rSCAN gives Mg2Sc2Pt3 (R-3m) (remark: doubtful: it includes the strain energy of another functional's geometry) a ΔEf of -1.08 eV atom⁻¹.
PET-OMat-S (machine-learned potential) predicts that CoSbSn (F-43m, cubic) has a ΔEf of -0.03 eV atom⁻¹.
DFT (PBEsol) predicts that I2O2Sr2Zn (C2/m, monoclinic) has a ΔEf of -2.10 eV atom⁻¹.
hybrid DFT (HSE06) gives Mo3W5 (I-4m2, tetragonal) (remark: doubtful: it includes the strain energy of another functional's geometry) a ΔEf of 0.00 eV atom⁻¹.